Simulation summary

Compound	Symmetry	Functional	Result	experimental value
UAsS	P4/nmm, tetragonal	r2SCAN meta-GGA	ρ 8.91 g/cm³; energy relative to competing phases -113 meV per atom; cohesive energy per atom 5.25 eV per atom; electronic DOS g(EF) 0.53 per eV per atom	density = 9.326 g/cm³ (PbFCl type, X-ray diffraction)
BaFe₂O₄	Ama2, orthorhombic	DFT (PBE)	ρ 4.57 g/cm³; energy relative to competing phases 2 meV per atom; cohesive energy per atom 5.32 eV per atom	BaFe2O4 (hexagonal, P63/mmc): density = 4.78 g/cm³ (298 K, X-ray)
alpha-quartz GeO2	P3121	DFT (PBE)	ρ 4.02 g/cm³; energy relative to competing phases 6 meV per atom; cohesive energy per atom 4.91 eV per atom	density = 4.23 g/cm³ (hexagonal, 298 K), cohesive energy = 4.9094 eV per atom (hexagonal, 0 K)
NaBa₂CuO₄	P4/mmm, tetragonal	r2SCAN meta-GGA	ρ 5.54 g/cm³; energy relative to competing phases 28 meV per atom; cohesive energy per atom 4.54 eV per atom	-